Relaxed structures from a DFT study of interstitial O near the interface of orthorhombic Hf0.5Zr0.5O2(100) on amorphous SiO2

They can include metastable forms and reference structures, such as a clean host or a free molecule. Learned potentials proposed many of the starting structures, and made any amorphous part.

A periodic cell (Hf25O175Si37Zr25), relaxed in HSE06:
262
Lattice="11.3069 0 0 0.0483 11.343 0 0 0 25.8547" pbc="T T T"
O 8.592 5.866 0.036
O 9.64 7.962 0.046
O 11.183 10.243 0.045
O 6.715 1.047 0.178
O 2.81 5.994 0.238
O 9.276 1.865 0.284
O 4.905 7.651 0.292
O 7.227 8.828 0.29
O 4.853 4.112 0.438
O 0.285 6.752 0.351
O 2.428 10.923 0.392
Zr 2.396 1.831 0.947
Zr 9.079 4.088 0.994
Hf 1.045 4.945 0.983
Hf 3.527 9.303 1.116
Zr 11.274 8.585 1.2
Zr 4.623 5.827 1.319
Zr 6.822 10.686 1.295
Hf 10.444 0.596 1.449
Hf 5.889 2.767 1.388
Hf 8.2 7.386 1.445
O 4.221 1.587 1.78
O 8.777 10.729 1.759
O 10.88 3.668 1.873
O 6.56 6.19 1.905
O 1.826 8.437 1.915
O 2.005 3.408 2.448
O 5.322 10.076 2.433
O 0.928 1.083 2.469
O 7.676 3.304 2.46
O 8.867 5.597 2.622
O 9.906 7.914 2.581
O 3.237 5.583 2.717
O 4.127 7.929 2.702
O 11.021 10.223 2.691
O 6.458 1.015 2.759
O 5.293 4.009 3.03
O 0.706 6.108 2.953
O 7.486 8.672 2.993
O 3.01 10.714 3.022
O 9.784 1.605 3.122
Zr 4.583 0.491 3.622
Zr 0.259 2.835 3.635
Zr 2.409 7.311 3.644
Zr 7.047 5.102 3.681
Zr 9.269 9.684 3.738
Hf 7.943 1.8 4.042
Hf 3.432 4.067 4.047
Hf 10.304 6.287 4.035
Hf 5.644 8.583 3.986
Hf 1.25 10.873 3.988
O 3.511 1.975 4.471
O 10.353 4.233 4.541
O 5.839 6.529 4.497
O 1.257 8.795 4.514
O 8.102 11.092 4.537
O 0.519 1.274 5.042
O 5.071 10.342 5.045
O 7.308 3.553 5.082
O 9.581 8.089 5.069
O 1.694 3.537 5.248
O 2.762 5.809 5.151
O 8.486 5.815 5.239
O 3.963 8.071 5.285
O 10.724 10.374 5.271
O 6.21 1.287 5.36
O 4.7 4.256 5.725
O 0.203 6.53 5.718
O 6.973 8.82 5.684
O 2.49 11.086 5.709
O 9.184 2.022 5.761
Zr 2.329 1.788 6.295
Zr 9.122 4.077 6.311
Zr 4.594 6.341 6.299
Zr 0.094 8.627 6.277
Zr 6.87 10.882 6.3
Hf 10.38 0.633 6.615
Hf 8.137 7.425 6.6
Hf 3.666 9.679 6.621
Hf 5.875 2.878 6.682
Hf 1.381 5.134 6.67
O 6.446 6.236 7.12
O 1.948 8.56 7.124
O 4.149 1.755 7.201
O 10.958 3.994 7.184
O 8.694 10.848 7.18
O 0.844 1.14 7.606
O 9.914 7.959 7.643
O 7.647 3.439 7.734
O 3.17 5.66 7.706
O 5.427 10.242 7.674
O 11.057 10.224 7.813
O 8.794 5.696 7.853
O 4.301 7.986 7.869
O 6.533 1.171 7.998
O 2.001 3.405 7.951
O 0.787 6.284 8.338
O 7.548 8.58 8.32
O 9.795 1.774 8.42
O 5.271 3.974 8.428
O 3.092 10.842 8.359
Zr 6.97 5.228 8.923
Zr 2.537 7.435 8.875
Zr 9.247 9.745 8.882
Zr 4.763 0.643 8.977
Zr 0.193 2.903 8.958
Hf 1.24 10.86 9.132
Hf 10.24 6.427 9.182
Hf 5.739 8.72 9.293
Hf 7.956 1.944 9.358
Hf 3.449 4.053 9.355
O 1.268 8.802 9.619
O 5.746 6.628 9.683
O 10.348 4.373 9.838
O 3.56 1.987 9.988
O 8.332 11.3 9.96
O 0.639 1.24 10.123
O 9.655 8.17 10.222
O 2.772 5.845 10.264
O 10.749 10.393 10.329
O 5.179 10.475 10.278
O 7.337 3.726 10.423
O 8.46 5.994 10.412
O 3.941 8.209 10.517
O 6.229 1.468 10.643
O 1.642 3.563 10.643
O 7.087 8.99 10.926
O 0.071 6.574 10.997
O 9.203 2.24 11.139
O 4.702 4.328 11.052
O 2.309 10.891 11.081
Zr 4.509 6.424 11.443
Zr 0.21 8.686 11.399
Zr 2.204 1.584 11.516
Zr 9.074 4.304 11.507
Hf 10.06 0.448 11.636
Zr 6.812 10.99 11.685
Hf 8.309 7.598 11.838
Hf 1.28 5.294 11.871
Hf 5.934 3.068 12.123
O 6.444 6.439 12.139
O 1.903 8.285 12.241
Hf 3.442 9.551 12.225
O 10.894 4.034 12.546
O 0.306 1.526 12.623
O 8.542 11.141 12.572
O 3.068 5.843 12.837
O 3.535 1.038 12.925
O 9.998 8.218 12.863
O 11.106 10.362 12.862
O 8.821 5.85 13
O 4.677 7.803 13.134
O 5.235 10.433 13.061
O 6.144 1.302 13.154
O 7.475 3.866 13.226
O 1.911 3.326 13.292
Si 0.302 2.906 13.442
Si 6.162 7.311 13.544
O 7.358 8.346 13.515
O 4.556 3.448 13.581
Si 4.837 0.535 13.767
O 0.867 5.923 13.78
Si 10.503 9.326 13.953
Si 7.83 5.213 14.14
O 2.829 9.921 14.097
Si 2.348 6.176 14.324
Si 3.191 3.548 14.395
O 6.511 6.093 14.595
O 0.462 8.79 14.785
O 11.038 2.693 14.892
Si 2.035 9.004 15.134
O 9.398 9.697 15.058
O 2.931 4.929 15.184
O 2.655 7.501 15.171
O 4.769 0.692 15.389
O 2.862 2.374 15.466
O 8.68 5.03 15.497
O 0.437 0.374 16.062
Si 11.045 1.807 16.245
Si 4.102 1.838 16.349
O 9.528 7.402 16.351
O 5.034 3.17 16.509
Si 9.492 9.003 16.521
O 9.493 1.585 16.645
O 2.022 9.684 16.626
Si 9.354 5.842 16.734
O 10.72 5.074 17.13
Si 0.758 10.539 17.16
O 7.468 3.164 17.275
O 10.771 9.575 17.311
O 0.483 2.697 17.365
O 6.913 9.301 17.39
O 8.319 9.595 17.512
Si 5.997 3.63 17.72
O 3.681 1.391 17.852
Si 8.619 2.212 17.852
O 6.009 5.207 18.108
O 8.518 5.78 18.098
Si 10.994 3.854 18.17
O 0.957 11.267 18.595
O 7.887 1.05 18.683
O 9.634 3.143 18.719
O 5.525 2.796 19.019
Si 7.199 5.92 18.983
Si 6.641 8.999 19.012
Si 4.235 1.872 19.317
O 7.051 7.479 19.314
O 0.562 4.339 19.403
O 5.065 9.072 19.37
O 1.105 6.914 19.796
O 9.901 11.236 19.839
Si 8.271 0.09 19.919
O 7.461 10.062 19.914
Si 0.153 10.936 19.968
O 4.699 0.578 20.148
O 0.282 9.357 20.151
O 3.244 2.694 20.318
O 7.361 5.143 20.387
Si 1.075 5.429 20.439
Si 1.275 8.248 20.697
O 2.793 8.785 20.661
Si 4.39 8.824 20.824
O 2.576 5.117 20.901
O 0.708 0.422 21.208
O 5.007 4.36 21.227
O 7.96 0.876 21.281
Si 3.492 3.905 21.4
O 4.96 7.474 21.495
Si 4.574 0.244 21.732
Si 6.518 4.638 21.666
O 0.146 5.443 21.764
O 4.831 10 21.845
O 7.184 3.274 22.193
O 0.773 7.948 22.198
O 3.11 0.596 22.25
Si 7.183 1.682 22.411
O 5.678 1.098 22.546
Si 1.539 0.685 22.555
O 6.44 5.777 22.819
Si 0.336 6.568 22.916
O 3.242 3.635 22.983
Si 5.377 6.989 22.979
O 1.227 2.143 23.188
O 10.277 6.666 23.747
O 1.227 10.917 23.689
O 8.019 1.443 23.781
O 4.058 6.589 23.8
O 6.107 8.19 23.805
O 1.556 6.238 23.904
Si 2.395 2.837 24.119
Si 2.766 6.928 24.745
O 3.213 1.719 24.935
O 2.623 8.462 25.215
Si 7.893 1.899 25.297
Si 10.125 6.404 25.341
Si 5.839 8.666 25.306
Si 1.127 11.087 25.276
O 1.819 3.576 25.497
O 10.633 4.765 25.586
O 7.404 3.392 25.689
O 5.18 10.095 25.68
O 0.562 1.204 25.807

A periodic cell (Hf25O175Si37Zr25, charge -1, net moment 1 μB), relaxed in HSE06:
262
Lattice="11.3069 0 0 0.0483 11.343 0 0 0 25.8547" pbc="T T T"
O 8.634 5.868 0.053
O 9.675 7.964 0.065
O 11.21 10.246 0.063
O 6.744 1.058 0.165
O 9.298 1.864 0.283
O 2.85 5.991 0.256
O 4.941 7.652 0.323
O 7.261 8.83 0.33
O 0.317 6.749 0.379
O 2.455 10.913 0.406
O 4.878 4.108 0.46
Zr 2.429 1.826 0.964
Zr 9.113 4.09 1.01
Hf 1.082 4.938 0.986
Hf 3.558 9.287 1.115
Zr 11.305 8.588 1.217
Zr 4.655 5.823 1.339
Zr 6.845 10.703 1.29
Hf 5.925 2.768 1.403
Hf 10.466 0.596 1.459
Hf 8.236 7.383 1.465
O 4.257 1.581 1.797
O 8.798 10.726 1.772
O 10.914 3.663 1.885
O 6.595 6.18 1.919
O 1.856 8.438 1.935
O 5.363 10.075 2.447
O 0.951 1.079 2.486
O 7.709 3.305 2.481
O 2.037 3.405 2.465
O 8.901 5.594 2.641
O 9.943 7.911 2.6
O 3.271 5.582 2.741
O 4.154 7.931 2.721
O 11.043 10.223 2.708
O 6.493 1.018 2.764
O 0.739 6.103 2.979
O 7.524 8.643 3.032
O 3.039 10.719 3.046
O 9.808 1.604 3.133
O 5.323 4.002 3.051
Zr 4.615 0.488 3.636
Zr 0.288 2.831 3.649
Zr 7.076 5.1 3.699
Zr 2.437 7.308 3.663
Zr 9.293 9.677 3.756
Hf 5.673 8.579 4.003
Hf 1.276 10.869 4.004
Hf 7.971 1.797 4.057
Hf 3.459 4.061 4.066
Hf 10.336 6.282 4.054
O 3.535 1.968 4.487
O 5.861 6.522 4.514
O 1.281 8.789 4.535
O 10.378 4.226 4.557
O 8.125 11.086 4.551
O 0.542 1.268 5.057
O 7.333 3.548 5.1
O 9.606 8.083 5.091
O 5.093 10.336 5.059
O 2.784 5.804 5.172
O 1.718 3.531 5.264
O 8.511 5.809 5.257
O 3.985 8.065 5.305
O 10.748 10.368 5.292
O 6.231 1.281 5.367
O 4.723 4.25 5.744
O 0.225 6.523 5.744
O 6.995 8.813 5.707
O 2.508 11.078 5.731
O 9.207 2.013 5.777
Zr 2.347 1.781 6.314
Zr 9.146 4.07 6.332
Zr 4.613 6.335 6.322
Zr 0.112 8.622 6.301
Zr 6.89 10.876 6.317
Hf 10.4 0.624 6.638
Hf 8.159 7.417 6.622
Hf 3.685 9.671 6.642
Hf 5.897 2.869 6.698
Hf 1.403 5.126 6.693
O 6.468 6.227 7.138
O 4.17 1.74 7.212
O 10.982 3.98 7.199
O 1.963 8.555 7.152
O 8.714 10.833 7.196
O 0.865 1.128 7.623
O 7.668 3.429 7.748
O 3.19 5.652 7.728
O 9.936 7.948 7.667
O 5.445 10.232 7.682
O 11.071 10.215 7.842
O 8.816 5.685 7.87
O 4.314 7.977 7.889
O 6.556 1.16 8.005
O 2.025 3.393 7.966
O 7.567 8.566 8.339
O 9.815 1.761 8.436
O 5.289 3.957 8.443
O 0.804 6.268 8.364
O 3.108 10.827 8.384
Zr 6.99 5.215 8.944
Zr 2.549 7.428 8.908
Zr 9.263 9.733 8.91
Zr 4.785 0.636 8.991
Zr 0.217 2.886 8.978
Hf 10.258 6.417 9.21
Hf 1.259 10.832 9.167
Hf 5.755 8.704 9.311
Hf 7.977 1.927 9.378
Hf 3.469 4.04 9.379
O 5.758 6.61 9.698
O 1.264 8.778 9.655
O 10.365 4.355 9.851
O 3.575 1.97 10.005
O 8.337 11.279 9.969
O 0.662 1.223 10.138
O 2.784 5.831 10.285
O 9.666 8.159 10.25
O 5.204 10.464 10.272
O 7.358 3.708 10.434
O 8.472 5.977 10.423
O 10.76 10.382 10.369
O 3.955 8.196 10.54
O 6.242 1.456 10.649
O 1.657 3.548 10.654
O 7.094 8.969 10.941
O 0.068 6.552 11.032
O 4.721 4.311 11.065
O 2.308 10.861 11.112
O 9.218 2.216 11.157
Zr 2.219 1.564 11.537
Zr 9.093 4.283 11.523
Zr 4.519 6.409 11.468
Zr 0.199 8.672 11.46
Hf 10.07 0.423 11.686
Zr 6.812 10.969 11.696
Hf 1.292 5.275 11.895
Hf 8.312 7.577 11.866
Hf 5.95 3.046 12.145
O 6.449 6.416 12.159
O 1.905 8.244 12.259
Hf 3.431 9.521 12.28
O 0.324 1.501 12.645
O 10.912 4.002 12.561
O 8.532 11.133 12.59
O 3.54 0.992 12.933
O 3.08 5.819 12.858
O 9.984 8.197 12.903
O 11.066 10.333 12.925
O 8.831 5.822 13
O 5.242 10.397 13.06
O 6.142 1.27 13.158
O 7.497 3.838 13.236
O 4.683 7.771 13.165
O 1.938 3.294 13.297
Si 0.328 2.882 13.466
O 7.36 8.322 13.53
O 4.568 3.416 13.584
Si 6.17 7.281 13.576
Si 4.843 0.492 13.779
O 0.882 5.877 13.803
Si 10.467 9.291 14.039
O 2.823 9.878 14.137
Si 7.859 5.183 14.161
Si 3.212 3.505 14.418
Si 2.361 6.139 14.353
O 6.534 6.056 14.609
O 0.468 8.746 14.79
O 11.094 2.679 14.923
O 9.377 9.654 15.147
O 2.953 4.888 15.2
O 2.658 7.463 15.198
Si 2.023 8.963 15.183
O 4.757 0.63 15.387
O 2.876 2.327 15.475
O 8.735 5.001 15.488
O 0.469 0.345 16.074
Si 11.103 1.787 16.279
O 9.676 7.359 16.333
Si 4.112 1.769 16.362
O 5.077 3.077 16.475
Si 9.395 8.946 16.643
O 9.551 1.58 16.665
Si 9.411 5.83 16.73
O 1.983 9.631 16.67
O 10.77 5.039 17.122
Si 0.72 10.502 17.191
O 7.512 3.123 17.256
O 5.906 9.774 17.296
O 0.542 2.679 17.397
O 10.712 9.591 17.36
O 8.106 9.169 17.502
Si 6.031 3.566 17.685
O 3.679 1.364 17.869
Si 8.675 2.211 17.869
O 6.004 5.143 18.002
O 8.532 5.74 18.061
Si 11.046 3.849 18.183
Si 6.707 9.127 18.597
O 0.953 11.269 18.603
O 7.965 1.064 18.712
O 9.685 3.149 18.734
Si 7.145 5.977 18.839
O 6.863 7.513 18.922
O 5.549 2.759 18.999
Si 4.259 1.845 19.325
O 0.61 4.37 19.407
O 5.172 9.147 19.414
O 1.216 6.939 19.833
O 7.496 10.046 19.761
Si 8.293 0.036 19.911
O 9.938 11.205 19.912
Si 0.191 10.93 19.996
O 4.719 0.574 20.179
O 0.395 9.363 20.201
O 3.268 2.683 20.321
O 7.302 5.298 20.311
Si 1.128 5.45 20.451
Si 1.41 8.27 20.742
O 2.917 8.802 20.75
Si 4.546 8.864 20.823
O 2.605 5.098 20.95
O 0.764 0.442 21.217
O 5.039 4.34 21.217
O 7.959 0.796 21.298
Si 3.532 3.882 21.408
O 5.062 7.488 21.521
Si 6.557 4.673 21.588
Si 4.632 0.247 21.764
O 0.177 5.47 21.766
O 4.933 10.02 21.923
O 7.28 3.296 22.031
O 0.871 7.955 22.239
O 3.162 0.589 22.299
Si 7.22 1.718 22.356
O 5.701 1.185 22.55
Si 1.589 0.68 22.565
O 6.48 5.734 22.822
Si 0.393 6.579 22.926
O 3.301 3.614 23.002
Si 5.445 6.972 22.985
O 1.273 2.135 23.216
O 1.253 10.917 23.704
O 8.043 1.538 23.755
O 4.116 6.588 23.818
O 10.335 6.682 23.766
O 1.597 6.212 23.93
O 6.192 8.14 23.852
Si 2.447 2.828 24.132
Si 2.815 6.913 24.748
O 3.256 1.715 24.968
O 2.662 8.446 25.233
Si 7.917 1.925 25.284
Si 5.885 8.652 25.325
Si 1.155 11.088 25.287
Si 10.166 6.407 25.354
O 1.861 3.57 25.513
O 10.669 4.763 25.598
O 7.432 3.409 25.718
O 5.22 10.085 25.685
O 0.594 1.203 25.828

A periodic cell (Hf25O175Si37Zr25, charge -2), relaxed in HSE06:
262
Lattice="11.3069 0 0 0.0483 11.343 0 0 0 25.8547" pbc="T T T"
O 9.696 8.012 0.055
O 11.213 10.259 0.096
O 6.719 1.098 0.211
O 9.286 1.879 0.257
O 2.836 5.997 0.298
O 7.282 8.864 0.329
O 0.32 6.766 0.385
O 4.973 7.69 0.375
O 2.471 10.928 0.43
O 4.875 4.13 0.473
Zr 9.107 4.141 0.944
Hf 1.07 4.929 0.905
Zr 2.437 1.834 0.975
Hf 3.58 9.288 1.095
Zr 11.308 8.597 1.238
Zr 4.66 5.842 1.343
Zr 6.83 10.717 1.285
Hf 10.455 0.617 1.435
Hf 5.92 2.789 1.409
Hf 8.249 7.405 1.434
O 4.249 1.622 1.846
O 10.898 3.693 1.836
O 8.786 10.758 1.775
O 6.614 6.184 1.895
O 1.863 8.476 1.94
O 2.023 3.438 2.447
O 5.349 10.109 2.448
O 0.927 1.105 2.478
O 7.712 3.337 2.46
O 8.913 5.616 2.603
O 9.927 7.936 2.599
O 4.147 7.962 2.726
O 11.025 10.248 2.715
O 6.488 1.042 2.779
O 3.296 5.616 2.77
O 0.736 6.142 2.984
O 7.509 8.664 3.019
O 9.796 1.633 3.119
O 5.323 4.026 3.062
O 3.026 10.767 3.082
Zr 0.267 2.86 3.618
Zr 4.607 0.522 3.65
Zr 7.077 5.124 3.676
Zr 2.424 7.333 3.654
Zr 9.269 9.706 3.746
Hf 7.963 1.825 4.04
Hf 10.327 6.304 4.035
Hf 5.662 8.602 3.996
Hf 1.257 10.897 4.001
Hf 3.443 4.086 4.065
O 3.516 1.997 4.505
O 10.354 4.245 4.535
O 5.852 6.546 4.502
O 1.259 8.812 4.537
O 8.109 11.114 4.555
O 0.519 1.301 5.045
O 7.314 3.569 5.087
O 9.586 8.107 5.082
O 5.074 10.354 5.066
O 2.758 5.829 5.179
O 8.494 5.833 5.237
O 1.691 3.56 5.25
O 3.966 8.086 5.3
O 10.722 10.393 5.293
O 6.205 1.303 5.367
O 4.698 4.275 5.746
O 0.193 6.542 5.744
O 6.98 8.84 5.702
O 2.472 11.101 5.746
O 9.185 2.037 5.772
Zr 2.314 1.809 6.306
Zr 9.119 4.092 6.315
Zr 4.586 6.359 6.312
Zr 0.083 8.645 6.29
Zr 6.864 10.9 6.313
Hf 10.372 0.646 6.629
Hf 8.137 7.436 6.606
Hf 3.656 9.692 6.634
Hf 5.869 2.888 6.69
Hf 1.376 5.146 6.683
O 6.443 6.25 7.125
O 1.932 8.574 7.149
O 4.139 1.76 7.213
O 10.954 3.994 7.183
O 8.683 10.861 7.199
O 0.83 1.15 7.615
O 7.637 3.449 7.735
O 3.161 5.673 7.724
O 9.904 7.971 7.661
O 5.415 10.252 7.682
O 11.036 10.235 7.839
O 8.789 5.703 7.85
O 4.281 7.997 7.877
O 6.522 1.181 8.009
O 1.993 3.412 7.954
O 7.535 8.585 8.331
O 9.777 1.781 8.433
O 5.256 3.975 8.436
O 0.769 6.282 8.359
O 3.074 10.84 8.384
Zr 6.956 5.234 8.929
Zr 2.509 7.449 8.897
Zr 9.229 9.754 8.904
Zr 4.745 0.655 8.988
Zr 0.179 2.907 8.967
Hf 10.221 6.436 9.198
Hf 1.223 10.848 9.161
Hf 5.718 8.722 9.297
Hf 7.942 1.946 9.376
Hf 3.435 4.056 9.367
O 1.213 8.791 9.649
O 5.715 6.625 9.676
O 10.319 4.373 9.832
O 3.536 1.988 9.996
O 8.306 11.299 9.976
O 0.624 1.242 10.12
O 9.62 8.178 10.243
O 2.74 5.843 10.27
O 5.149 10.477 10.272
O 7.316 3.724 10.418
O 8.427 5.997 10.399
O 10.722 10.399 10.371
O 3.908 8.206 10.514
O 1.619 3.564 10.64
O 6.201 1.468 10.658
O 7.047 8.993 10.93
O 11.319 6.57 11.026
O 4.681 4.324 11.058
O 2.262 10.88 11.097
O 9.171 2.234 11.155
Zr 4.469 6.417 11.45
Zr 2.168 1.588 11.528
Zr 9.041 4.305 11.511
Zr 0.144 8.687 11.462
Hf 10.008 0.436 11.683
Zr 6.754 10.986 11.701
Hf 8.255 7.59 11.846
Hf 1.246 5.293 11.881
O 6.4 6.442 12.124
Hf 5.899 3.056 12.159
O 1.858 8.243 12.224
Hf 3.388 9.53 12.233
O 10.872 4.024 12.517
O 0.275 1.518 12.621
O 8.469 11.158 12.598
O 3.037 5.827 12.842
O 3.487 1.019 12.919
O 9.903 8.224 12.895
O 10.989 10.353 12.937
O 8.767 5.835 12.972
O 5.176 10.407 13.05
O 4.63 7.785 13.137
O 6.074 1.278 13.176
O 7.454 3.848 13.225
O 1.877 3.309 13.297
Si 0.263 2.903 13.442
O 7.298 8.339 13.515
O 4.514 3.438 13.579
Si 6.116 7.29 13.551
Si 4.768 0.496 13.784
O 0.836 5.89 13.783
Si 10.374 9.309 14.043
O 2.732 9.893 14.064
Si 7.811 5.198 14.158
Si 2.315 6.15 14.336
Si 3.16 3.518 14.421
O 6.464 6.059 14.568
O 0.379 8.731 14.762
O 10.936 2.709 14.857
Si 1.939 8.978 15.117
O 2.901 4.907 15.191
O 2.601 7.492 15.153
O 9.299 9.681 15.169
O 4.645 0.572 15.391
O 2.825 2.336 15.459
O 8.705 5.069 15.466
O 0.404 0.49 16.096
Si 10.96 1.905 16.27
Si 4.024 1.738 16.382
O 5.064 2.953 16.536
O 9.513 7.443 16.478
O 1.92 9.694 16.565
O 9.431 1.627 16.678
Si 9.34 9.039 16.7
Si 8.963 5.954 16.852
Si 0.714 10.603 17.147
O 0.323 2.936 17.306
O 10.669 9.73 17.356
O 7.422 3.067 17.453
O 10.207 5.192 17.563
O 7.614 6.013 17.643
O 8.029 9.365 17.568
O 3.488 1.333 17.845
Si 5.902 3.446 17.861
Si 8.593 2.134 17.978
Si 10.796 3.906 18.319
O 5.62 4.923 18.268
O 1.166 11.295 18.527
O 8.077 0.862 18.794
O 9.595 3.003 18.911
Si 6.589 6.191 19.007
O 5.486 2.414 19.052
Si 7.373 9.023 19.069
O 5.81 9.374 19.213
Si 4.091 1.671 19.345
O 5.203 7.048 19.27
O 0.499 4.3 19.478
O 7.633 7.516 19.489
O 1.257 6.833 19.689
O 10.311 0.087 19.951
Si 0.547 10.9 19.967
Si 8.721 0.093 20.066
O 4.325 0.292 20.086
O 0.661 9.313 20.06
O 8.209 9.956 20.121
O 3.22 8.583 20.187
O 7.178 5.225 20.271
Si 4.899 8.375 20.296
O 3.198 2.571 20.385
Si 1.115 5.413 20.429
Si 1.713 8.173 20.492
O 2.569 5.007 20.945
O 1.246 0.259 21.195
O 5.024 4.201 21.248
O 8.411 0.937 21.387
Si 3.513 3.811 21.406
O 5.147 9.662 21.542
Si 6.534 4.608 21.582
O 5.013 7.316 21.614
Si 4.795 11.191 21.584
O 0.19 5.558 21.76
O 7.266 3.228 22.038
O 1.273 7.913 22.069
O 5.902 0.875 22.152
Si 7.304 1.646 22.281
O 3.479 0.19 22.56
Si 1.907 0.45 22.628
O 6.5 5.61 22.883
Si 0.546 6.692 22.852
O 3.315 3.627 23.027
Si 5.491 6.877 23.026
O 1.514 1.918 23.212
O 10.501 6.893 23.734
O 1.318 10.78 23.75
O 7.933 1.467 23.786
O 1.655 6.236 23.935
O 6.253 8.063 23.888
O 4.217 6.5 23.972
Si 2.541 2.778 24.142
Si 2.872 6.899 24.766
O 3.394 1.764 25.061
O 2.715 8.437 25.248
Si 7.885 1.936 25.28
Si 10.209 6.481 25.282
Si 5.911 8.65 25.315
Si 1.17 11.069 25.304
O 1.847 3.537 25.475
O 10.67 4.806 25.506
O 7.427 3.434 25.702
O 5.244 10.091 25.666
O 0.612 1.199 25.805
O 8.663 5.927 25.841
